Simulation summary

crystal  case  method  remark  vertical emission energy if radiative (hole capture at charge +1) [eV]  vertical photoionization energy (hole release from charge +2) [eV]
m-hafnium oxide  O vacancy defect, on O bonded to 3 Hf at 2.08 Å on average, magnetization 0 μB per cell at charge +2 and 1 μB per cell at charge +1  DD-r2SCAN  the host also self-traps holes; such values missed their lab check  2.75  5.36